DFT results

r2SCAN+rVV10//rev-vdW-DF2 gives the reaction SiHOH* → OH* + SiH* on Si-terminated Mo3Si(110) (remark: the same calculation in rev-vdW-DF2 missed its lab check) an ETS − EIS, with the adsorbed reactant as initial state of 0.55 eV. HISS gives F interstitial in amorphous InGaZnO4 (cooling rate 3 K/ps) (at a site where it rests at charge -1 as a fluoride ion, with F bonded to Ga at 1.99 Å, In at 2.19 Å, Fermi level at the conduction band minimum, against ½F2) (remark: a learned potential made the glass; not checked against measurements; one site in one model) an E_form, charge state -1 of -4.13 eV. ωB97M-V//PBE0-D3(BJ) gives the gas-phase reaction Al(CH3CH(CH2)CH3)2F → Al(CH3CH(CH2)CH3)(CH3)F + CH3CHCH2 (remark: not checked against measurements) a reaction enthalpy ΔrH at T = 298 K of 77.7 kJ mol⁻¹. PBEsol gives W(110)-supported Pd5 cluster (unreacted with the surface) (remark: the same calculation in r2SCAN+rVV10 missed its lab check) an energy of the heaped or upright form less the flat-lying form of 1.86 eV. binary-encounter-Bethe (BEB) theory on Hartree-Fock orbitals with an ωB97M-V threshold gives gaseous AsCl2(NHtBu) (name: (tert-butylamino)dichloroarsine) (remark: not checked against measurements) a total electron-impact ionization cross section at 10 eV of 0.113 Å², a total electron-impact ionization cross section at 12 eV of 0.577 Å², a total electron-impact ionization cross section at 15 eV of 2.45 Å², a total electron-impact ionization cross section at 20 eV of 7.34 Å², a total electron-impact ionization cross section at 30 eV of 14.5 Å² and a total electron-impact ionization cross section at 50 eV of 20.5 Å². RPBE//rev-vdW-DF2 predicts that the reaction Ti(NH)I3* → Ti(HI)NI2* on N/Ti-terminated TiN(100) has an ETS − EIS, with the adsorbed reactant as initial state of 2.47 eV. r2SCAN+rVV10 predicts that a Pbcn Hf0.5Zr0.5O2 (100) slab in vacuum (2 cation layers) (indexed on a 4.9 × 5.7 × 5.2 Å cell, Hf and Zr in alternate planes, bare) (remark: not checked against measurements; the film left that phase as it relaxed, and what it became depends on the search) has a mean cation–anion bond length in cation layer 1 (numbered from the surface, average of the two faces) of 2.042 Å. PBEsol ΔSCF on r2SCAN+rVV10 geometries predicts that a C atom (bonded to H, C and N, and to O of the surface) of intact adsorbed pyrrole on Ir(111), with a quarter layer of O in fcc hollows (2×2) (coverage 0.98 per nm²) (remark: its lab check passed, but had no case like this; a bond of the surface opens) has a C 1s binding energy (referenced to the Fermi level, calibrated to one measured line) of 286.43 eV. LC-ωPBE-D3(BJ)/SMD//B3LYP-D4 predicts that Si–O bond cleavage in SiF3-OSiH3 (a cluster model of SiO2) by HF in aqueous solution (3 further explicit waters, etchant at 1 mol/L, associative path) (remark: this method missed its lab check) has a relative Gibbs energy of the pre-reactive complex (25 °C, separated reactants as zero) of 26.5 kJ mol⁻¹, a Gibbs activation energy ΔG‡ of TS1 measured from the separate reactants (2 H transfers with formation of the Si-F bond, 25 °C) of 37.8 kJ mol⁻¹, a relative free energy ΔG of the adduct IM1 at 25 °C (separated reactants taken as zero) of 0.5 kJ mol⁻¹, a ΔG(TS2, Si–O formation + H transfer) vs. separated reactants at 25 °C of 23.2 kJ mol⁻¹, a relative free energy at 25 °C of the adduct formed as the second intermediate, with the sum of the isolated reactants set to zero of 11.8 kJ mol⁻¹ and a G_rel of the 3rd intermediate (adduct, T = 25 °C, zero at isolated reactants) of 0.6 kJ mol⁻¹. HSE06 predicts that wurtzite Al0.83Sc0.17N alloyed with In at 12.5% of the cation sites (stress-free, one quasi-random Al34Sc8In6N48 cell) (remark: not checked against measurements) has a lattice parameter a of 3.230 Å and a lattice parameter c of 5.102 Å. ωB97M-V//ωB97X-D3(BJ) gives the gas-phase dissociative ionization e⁻ + CF3C≡CH → CF3CC + H⁺ + 2 e⁻ (parent molecule: 3,3,3-trifluoropropyne) a thermochemical reaction threshold ΔE(0 K) of 19.34 eV. transition-state theory on HSE06-D3(BJ)//r2SCAN+rVV10 (no better than guessing on published processes) gives the initial uptake of tricarbonyl(trimethylenemethane)ruthenium after the inhibitor (dimethylamino)trimethylsilane (100 Pa; a full layer wherever it stays) on Si0.5Ge0.5(100)-(2×1), with one H on each dimer atom versus amorphous SiO2 with 4.1 OH per nm² (precursor at 10 Pa) (remark: r2SCAN+rVV10 missed its lab check on sticking probabilities; first steps on ideal surfaces, not a film's selectivity; one patch of a glass that a learned potential made; the limits are for a further step that takes 1 s or no time; the reference surface relaxed to a lower form; the slab has a lower form; this approach missed its lab check on selectivity; uptake on H-terminated SiGe is rough; uptake on SiO2 is rough) a lower limit of the log10 uptake rate ratio (H-terminated SiGe to SiO2) at 150 °C of 19.1, a lower limit of the log10 uptake rate ratio (H-terminated SiGe to SiO2) at 250 °C of 15.6, an upper bound of the log10 uptake rate on hydrogen-terminated SiGe relative to SiO2 at 150 °C of 23.0 and an upper bound of the log10 uptake rate on hydrogen-terminated SiGe relative to SiO2 at 250 °C of 19.5.